1. the reaction Ir(cyclo[CH2CHCHCHCHCH])(MeCp)* → Ir(MeCp)* + cyclo[CH2CHCHCHCHCH]* on Ir(111): harmonic transition-state theory on RPBE//rev-vdW-DF2 (remark: the barrier may be far too high, as the path may not begin at the reactant's lowest pose) log₁₀ of the forward rate constant kf (s⁻¹) at 200 °C 10.9, log₁₀ of the forward rate constant kf (s⁻¹) at 300 °C 11.5, log₁₀ of the forward rate constant kf (s⁻¹) at 400 °C 11.9, 300 °C reverse rate constant per site at unit coverages, log10(k/s⁻¹) -3.9
2. 6-atom copper cluster supported on clean CoSi2(111) with Si-Co-Si trilayer termination, minimum-energy configuration found, non-reacted with the surface: RPBE (remark: the same calculation in r2SCAN+rVV10 missed its lab check; a larger cell may hold a lower, longer shape) ΔE for detaching one adatom to infinite separation on the surface -0.35 eV
3. isolated neutral V–Ta atom pair, lowest potential curve found, separated-atom asymptote set to zero: scalar-relativistic CCSD(T) (remark: not checked against measurements; lacks spin-orbit coupling, which matters here; less sure, as one determinant describes the pair poorly) interaction energy ΔE_int at 1.5 Å 5.040 eV, interaction energy ΔE_int at 1.8 Å -1.605 eV, interaction energy ΔE_int at 2 Å -1.961 eV
4. m-HfO2, Y atom occupying a Hf lattice site, overall spin moment 1 μB when the defect charge is 0, 0 μB when it is -1: HISS (remark: the same atoms are lower as another defect; the host also self-traps holes; from an extrapolated curve; such barriers missed their lab check, and real ones can be far lower) hole capture barrier Eb (classical, CCD, initial charge state q = -1) 0.02 eV, ΔEb for h⁺ capture (Marcus), initial charge state -1 0.03 eV
5. V3B2 [No. 127], r2SCAN-optimized geometry: r2SCAN + Boltzmann transport with a constant mean free path (remark: not checked against measurements) relative resistivity change in a transverse magnetic field (orbital effect, averaged over three axes, B times mean free path of 100 T nm) 1.4 %, relative resistivity change in a transverse magnetic field (orbital effect, averaged over three axes, B times mean free path of 1000 T nm) 31 %, longitudinal orbital magnetoresistance Δρ/ρ at Bℓ = 100 T nm, averaged over three axes 0.40 %, longitudinal orbital magnetoresistance Δρ/ρ at Bℓ = 1000 T nm, averaged over three axes 6.0 %
6. α-quartz SiO2(10-10) with 7.6 vicinal silanols per nm², band of the torsion of OH bonded to Si (mixed with the motion of the slab's own bonds; skeletal bend at Si bonded to four O; 5 modes per cell), 1.3 nm² cell: PBEsol (remark: not checked against measurements; less sure, as it couples to atoms that were held; rough, from few k-points) IR intensity per cell summed over both in-plane directions 370 km/mol
7. ZrN [No. 225], free-standing 0.61 nm diameter [110] nanowire, 8-atom Zr4N4 repeat unit: r2SCAN (remark: magnetic here, unlike the bulk, perhaps spuriously) Fermi-level DOS per atom 0.239 states/(eV atom)
8. isolated neutral Ca–Xe atom pair, lowest potential curve found, separated-atom asymptote set to zero: scalar-relativistic PBE0 (remark: not checked against measurements) interaction energy ΔE_int at 0.25 Å 10993.4 eV, interaction energy ΔE_int at 0.3 Å 7129.3 eV, interaction energy ΔE_int at 0.35 Å 4815.8 eV, interaction energy ΔE_int at 0.4 Å 3390.8 eV, interaction energy ΔE_int at 0.45 Å 2474.2 eV, interaction energy ΔE_int at 0.5 Å 1851.3 eV
9. 4H-SiC [No. 186], diffusion of the Bi_Si-V_Si complex, path: the lowest for long-range travel within one plane, charge +1: PBEsol (remark: a rival form or path lies close; the supercell may bias an open shell's anisotropy; not checked against measurements) lowest principal value of the elastic dipole difference, saddle point minus orientation-averaged ground state (positive = expansive) 3.9 eV, intermediate principal value of the saddle-point elastic dipole tensor relative to the orientation-averaged ground state (positive = expansive) 8.7 eV, max. principal value of the migration dipole tensor, transition state minus orientational average of the ground state (> 0 for expansion) 32.5 eV
10. cubic diamond (C), vanadium at a substitutional site: r2SCAN with HSE06 band edges (remark: this method missed its lab check) highest stable charge state 1 e, lowest stable defect charge state -1 e
11. p(2×2)-reconstructed Si(100) slab (initially adsorbate-free, tilted dimers) with H added at a surface density of 5.1 nm⁻², recoil ejection of SiH from the surface, T = 0 K, supercell area 1.18 nm², one trajectory following a 9.696 eV outward normal recoil of the whole SiH species, with its Si atom 1.39 Å deeper than the topmost atom and 3 Si–Si bonds to the surface: r2SCAN molecular dynamics magnetic moment enclosed by the atom-centred spheres of the SiH at a simulation time of 75.12 fs 0.20 μ_B, magnetic moment enclosed by the atom-centred spheres of the SiH at a simulation time of 93.74 fs 0.22 μ_B, magnetic moment enclosed by the atom-centred spheres of the SiH at a simulation time of 115.68 fs 0.22 μ_B
12. amorphous InGaZnO4 (cooled at 3 K/ps), Zn atom (bonded to 4 O; 3.44 Å from the defect) at an O vacancy (charge +2; the missing O was bonded to 2 In and 1 Ga; nearest metals In at 2.5 Å, In at 2.6 Å, Ga at 2.6 Å, Ga at 3.2 Å and Zn at 3.2 Å): r2SCAN (remark: not checked against measurements; a learned potential made the glass; without the cell's charged background, about 0.2 eV higher per unit of positive charge; with the core hole its sign may differ) initial-state contribution to the Zn 1s binding energy shift from the average over Zn atoms in the defect-free film -0.12 eV, Zn 1s binding energy shift in the initial-state approximation, relative to the same atom without the defect -0.30 eV